Relaxed structures from a DFT study of the reaction H* → H(g) (desorption of a radical) at a surface As atom on otherwise clean AlAs(001)-c(4×4)β

They can include metastable forms and reference structures, such as a clean host or a free molecule. Learned potentials proposed many of the starting structures, and made any amorphous part.

A slab (Al24As38H13), relaxed in r2SCAN+rVV10 with the first 28 atoms held:
75
Lattice="11.331 0 0 0 11.331 0 0 0 25" pbc="T T F"
H 0.594 0.594 6
H 6.259 0.594 6
H 2.239 2.239 6
H 7.904 2.239 6
H 5.072 5.072 6
H 10.737 5.072 6
H 0.594 6.259 6
H 6.259 6.259 6
H 2.239 7.904 6
H 7.904 7.904 6
H 5.072 10.737 6
H 10.737 10.737 6
As 1.416 1.416 6.994
As 7.082 1.416 6.994
As 4.249 4.249 6.994
As 9.915 4.249 6.994
As 1.416 7.082 6.994
As 7.082 7.082 6.994
As 4.249 9.915 6.994
As 9.915 9.915 6.994
Al 2.833 0 8.41
Al 8.498 0 8.41
Al 0 2.833 8.41
Al 5.665 2.833 8.41
Al 2.833 5.665 8.41
Al 8.498 5.665 8.41
Al 0 8.498 8.41
Al 5.665 8.498 8.41
As 9.905 1.429 9.822
As 4.237 1.48 9.826
As 1.48 4.237 9.826
As 7.107 4.22 9.831
As 4.22 7.107 9.831
As 9.906 7.127 9.829
As 1.429 9.905 9.822
As 7.127 9.906 9.829
Al 0.027 0.027 11.249
Al 5.704 0.056 11.189
Al 5.627 5.627 11.215
Al 0.056 5.704 11.188
Al 2.92 2.92 11.319
Al 8.56 2.865 11.26
Al 2.865 8.56 11.26
Al 8.594 8.594 11.284
As 7.089 7.089 12.515
As 1.466 1.465 12.607
As 10.061 4.227 12.59
As 4.227 10.06 12.59
As 7.13 1.435 12.674
As 1.435 7.13 12.674
As 9.979 9.98 12.789
As 4.299 4.299 12.856
Al 8.552 5.635 13.804
Al 5.634 8.551 13.805
Al 2.844 0.102 14.108
Al 0.103 2.844 14.108
Al 8.635 0.193 14.185
Al 5.667 2.688 14.199
Al 2.688 5.667 14.199
Al 0.193 8.636 14.184
As 9.863 7.03 15.315
As 7.029 9.861 15.315
As 7.379 4.187 15.392
As 4.186 7.378 15.394
As 4.176 1.437 15.683
As 10.203 1.391 15.651
As 1.436 4.175 15.683
As 1.392 10.202 15.651
As 6.331 6.33 16.287
As 9.148 3.29 16.833
As 10.859 5.239 16.798
As 8.113 8.112 16.758
As 3.291 9.147 16.835
As 5.24 10.859 16.798
H 6.006 6.004 17.734

A slab (Al24As38H13, net moment 1 μB), relaxed in r2SCAN+rVV10 with the first 28 atoms held:
75
Lattice="11.331 0 0 0 11.331 0 0 0 25" pbc="T T F"
H 0.594 0.594 6
H 6.259 0.594 6
H 2.239 2.239 6
H 7.904 2.239 6
H 5.072 5.072 6
H 10.737 5.072 6
H 0.594 6.259 6
H 6.259 6.259 6
H 2.239 7.904 6
H 7.904 7.904 6
H 5.072 10.737 6
H 10.737 10.737 6
As 1.416 1.416 6.994
As 7.082 1.416 6.994
As 4.249 4.249 6.994
As 9.915 4.249 6.994
As 1.416 7.082 6.994
As 7.082 7.082 6.994
As 4.249 9.915 6.994
As 9.915 9.915 6.994
Al 2.833 0 8.41
Al 8.498 0 8.41
Al 0 2.833 8.41
Al 5.665 2.833 8.41
Al 2.833 5.665 8.41
Al 8.498 5.665 8.41
Al 0 8.498 8.41
Al 5.665 8.498 8.41
As 9.911 1.436 9.833
As 4.228 1.467 9.832
As 1.467 4.228 9.832
As 7.106 4.222 9.82
As 4.222 7.106 9.82
As 9.912 7.131 9.819
As 1.436 9.911 9.833
As 7.131 9.912 9.819
Al 5.692 0.028 11.192
Al 5.616 5.616 11.2
Al 0.027 5.692 11.192
Al 0.044 0.044 11.268
Al 2.882 2.882 11.326
Al 8.561 2.89 11.259
Al 2.89 8.561 11.259
Al 8.641 8.641 11.263
As 7.119 7.119 12.411
As 7.115 1.444 12.623
As 10.002 4.274 12.644
As 1.444 7.115 12.622
As 4.274 10.002 12.644
As 1.452 1.453 12.7
As 4.268 4.268 12.817
As 10.012 10.012 12.818
Al 8.496 5.754 13.827
Al 5.754 8.496 13.826
Al 5.628 2.648 14.148
Al 2.648 5.628 14.148
Al 2.88 0.044 14.156
Al 8.622 0.268 14.153
Al 0.044 2.88 14.156
Al 0.268 8.622 14.153
As 7.129 4.342 15.273
As 4.341 7.129 15.273
As 9.874 7.146 15.295
As 7.145 9.874 15.294
As 4.234 1.374 15.713
As 10.012 1.559 15.711
As 1.374 4.235 15.713
As 1.558 10.012 15.71
As 8.929 3.495 16.777
As 10.772 5.338 16.774
As 5.809 5.81 16.783
As 8.421 8.421 16.804
As 3.495 8.93 16.777
As 5.338 10.773 16.773
H 4.738 4.739 16.992
